First-principles data

## bimolecular gas-phase exchange SnCl4 + BBr3 → SnBrCl3 + BBr2Cl
ωB97M-V//ωB97X-D3(BJ) results
remark: not checked against measurements
enthalpy of reaction at 298 K: -25.7 kJ mol⁻¹
Δ_rG(100 °C, 1 bar): -32.7 kJ mol⁻¹
Δ_rG(200 °C, 1 bar): -34.4 kJ mol⁻¹
Δ_rG(300 °C, 1 bar): -36.1 kJ mol⁻¹
Δ_rG(400 °C, 1 bar): -37.8 kJ mol⁻¹